First-principles data

When a Si atom (bonded to N and 3 C) of intact adsorbed SiMe3(NMe2) on bare monoclinic ZrO2(-111) (coverage 0.75 per nm²) is calculated with HSE06 ΔSCF on r2SCAN+rVV10 geometries (remark: its lab check passed, but had no case like this), the Si 2p3/2 binding energy (referenced to the vacuum level of the adsorbate-free surface, calibrated to one measured line) is 106.15 eV.

We ran PBEsol ΔSCF on r2SCAN+rVV10 geometries on a Si atom (bonded to 4 F, and to O of the surface) of intact adsorbed SiF4 on pristine MgO(100) (adsorbate coverage of 0.71 per nm²) (remark: its lab check passed, but had no case like this) and found that its Si 2p3/2 binding energy (referenced to the vacuum level of the adsorbate-free surface, calibrated to one measured line) is 108.54 eV.

We ran RPBE ΔSCF on r2SCAN+rVV10 geometries on a Si atom (in Cl2Si; bonded to 2 Cl, and to 3 Ru of the surface) of reacted Si2Cl6 (split into ClSi (on Ru), 3 × Cl (on Ru) and Cl2Si (on Ru)) on bare Ru(0001) (coverage 0.99 per nm²) (remark: its lab check passed, but had no case like this; other products may be lower) and found that its Si 2p3/2 XPS peak position on a Fermi-referenced binding-energy scale calibrated with one measured line is 100.58 eV.

We ran r2SCAN ΔSCF on r2SCAN+rVV10 geometries on a surface Si atom (bonded to 3 Si, and to C of the adsorbate; 0.3 Å below the adsorbate-free surface's top heavy atom; one of 2 alike) beside intact adsorbed C2H4 on clean Si(100)-p(2×2) with buckled dimers (adsorbate coverage of 0.85 per nm²) and found that its Si 2p3/2 binding energy (referenced to the vacuum level of the adsorbate-free surface, calibrated to one measured line) is 104.02 eV, its Si 2p3/2 core-level shift with respect to the substrate line is -0.22 eV, its initial-state Si 2p3/2 chemical shift referenced to the substrate signal is -0.37 eV and its final-state (screening) contribution to the Si 2p3/2 binding energy shift from the substrate line is 0.15 eV.

When a surface Si atom (bonded to H and 2 Ge, and to F of the adsorbate; 0.1 Å above the adsorbate-free surface's top heavy atom) beside reacted XeF2 (split into Xe (with no bond to the surface), F (on Si) and F (on Ge)) on H-terminated Si₀.₅Ge₀.₅(100)-(2×1) (one H per dimer atom) (adsorbate coverage of 0.82 per nm²) is calculated with PBEsol ΔSCF on r2SCAN+rVV10 geometries (remark: its lab check passed, but had no case like this; one random arrangement of the alloy; other products may be lower), the Si 2p3/2 binding energy (referenced to the vacuum level of the adsorbate-free surface, calibrated to one measured line) is 105.29 eV and the Si 2p3/2 core-level shift with respect to the substrate line is 1.21 eV.

When a Si atom (in Cl3H2HfO3Si; bonded to O and 3 Cl) of the adsorbed product of the step Hf-O-H* + SiCl4 → Hf-O-SiCl3* + HCl (earlier: HfCl4 binds at O-H and loses Cl as HCl, then H2O replaces the grafted group's Cl with OH, releasing HCl (three times)) on α-cristobalite SiO2(101) with 4.9 single silanols per nm² (coverage 0.61 per nm²) is calculated with PBEsol ΔSCF on r2SCAN+rVV10 geometries (remark: its lab check passed, but had no case like this; the product may have lower forms), the Si 2p3/2 binding energy (referenced to the vacuum level of the adsorbate-free surface, calibrated to one measured line) is 108.68 eV and the Si 2p3/2 core-level shift with respect to the substrate line is 0.28 eV.

We ran r2SCAN ΔSCF on r2SCAN+rVV10 geometries on a Si atom (in ClH2Si; bonded to 2 H and Cl, and to As of the surface) of reacted SiH2Cl2 (split into ClH2Si (on As) and Cl (on Ga)) on pristine GaAs(110) (adsorbate coverage of 0.74 per nm²) (remark: its lab check passed, but had no case like this; other products may be lower) and found that its Si 2p3/2 binding energy (referenced to the vacuum level of the adsorbate-free surface, calibrated to one measured line) is 106.41 eV.

We ran HSE06 ΔSCF on r2SCAN+rVV10 geometries on a Si atom (bonded to 3 H and N; Si-N 1.74 Å) of intact adsorbed trisilylamine on clean amorphous InGaZnO₄ (adsorbate coverage of 0.86 per nm²) (remark: its lab check passed, but had no case like this; one small patch, and a learned potential made the glass; at best metastable, as a reacted form is lower) and found that its Si 2p3/2 binding energy (referenced to the vacuum level of the adsorbate-free surface, calibrated to one measured line) is 107.08 eV.

We ran r2SCAN ΔSCF on r2SCAN+rVV10 geometries on a Si atom (bonded to O and 3 C) of intact adsorbed SiMe3(OH) on bare CoSi2(111), ending in a Si-Co-Si trilayer (coverage 0.91 per nm²) (remark: its lab check passed, but had no case like this; the hole is probably overscreened in this small cell) and found that its Si 2p3/2 XPS peak position on a Fermi-referenced binding-energy scale calibrated with one measured line is 101.68 eV, its Si 2p3/2 core-level shift with respect to the substrate line is 2.29 eV and its final-state (screening) contribution to the Si 2p3/2 binding energy shift from the substrate line is 1.90 eV.

When β-Si3N4(0001) with 6.0 Si-H and 6.0 NH per nm² is calculated with PBEsol ΔSCF on r2SCAN+rVV10 geometries (remark: its lab check passed, but had no case like this), the silicon 2p3/2 ionisation energy (interior line, approx. 3 Å below the surface, relative to vacuum, calibrated against a single measured line) is 105.51 eV and the nitrogen 1s ionisation energy (interior line, approx. 3 Å below the surface, relative to vacuum, calibrated against a single measured line) is 401.62 eV.

We ran r2SCAN ΔSCF on r2SCAN+rVV10 geometries on a Si atom (bonded to 2 Cl, and to 2 Ru of the surface) of intact adsorbed SiCl2 on bare RuAl(110) (coverage 1.00 per nm²) (remark: its lab check passed, but had no case like this; at best metastable, as a reacted form is lower) and found that its Si 2p3/2 XPS peak position on a Fermi-referenced binding-energy scale calibrated with one measured line is 100.06 eV.

We ran RPBE ΔSCF on r2SCAN+rVV10 geometries on a surface Si atom (bonded to 4 Ni and Si, and to N of the adsorbate; 0.2 Å above the adsorbate-free surface's top heavy atom) beside intact adsorbed NH2 on pristine NiSi(010) in the Pnma setting with b as the smallest lattice parameter (adsorbate coverage of 0.89 per nm²) (remark: its lab check passed, but had no case like this; the thin slab distorts; the surface is metastable, as it has a lower form) and found that its Si 2p3/2 XPS peak position on a Fermi-referenced binding-energy scale calibrated with one measured line is 99.69 eV and its Si 2p3/2 core-level shift with respect to the substrate line is 0.01 eV.

When a Si atom (bonded to 2 C and 2 N, and to O of the surface) of intact adsorbed SiMe2(NMe2)2 on Mo(110), with half a layer of O in threefold hollows (2×1) (coverage 0.89 per nm²) is calculated with r2SCAN ΔSCF on r2SCAN+rVV10 geometries (remark: its lab check passed, but had no case like this), the Si 2p3/2 XPS peak position on a Fermi-referenced binding-energy scale calibrated with one measured line is 101.32 eV.

We ran HSE06 ΔSCF on r2SCAN+rVV10 geometries on a Si atom (in C5H13O2Si; bonded to 2 O and C, and to 2 O of the surface) of the adsorbed product of the step O-H* + Si(nPr)(OMe)3 → O-Si(nPr)(OMe)2* + MeOH on hydroxylated monoclinic HfO₂(-111) surface (2.3 terminal OH/nm², 2.3 bridging OH/nm²) (adsorbate coverage of 0.76 per nm²) (remark: its lab check passed, but had no case like this; the product may have lower forms) and found that its Si 2p3/2 binding energy (referenced to the vacuum level of the adsorbate-free surface, calibrated to one measured line) is 106.85 eV.

When a surface Si atom (bonded to 2 Si and 4 Ti, and to B of the adsorbate; 0.1 Å above the adsorbate-free surface's top heavy atom) beside reacted B2H6 (rearranged) on bare C54-TiSi2(001) (coverage 0.64 per nm²) is calculated with RPBE ΔSCF on r2SCAN+rVV10 geometries (remark: its lab check passed, but had no case like this; the thin slab distorts; the surface is metastable, as it has a lower form; other products may be lower), the Si 2p3/2 XPS peak position on a Fermi-referenced binding-energy scale calibrated with one measured line is 99.09 eV and the Si 2p3/2 core-level shift with respect to the substrate line is 0.02 eV.

When a Si atom (bonded to 3 H and N, and to N of the surface) of intact adsorbed trisilylamine on pristine TiN(100) (adsorbate coverage of 0.86 per nm²) is calculated with PBEsol ΔSCF on r2SCAN+rVV10 geometries (remark: its lab check passed, but had no case like this; at best metastable, as a reacted form is lower), the Si 2p3/2 XPS peak position on a Fermi-referenced binding-energy scale calibrated with one measured line is 101.62 eV.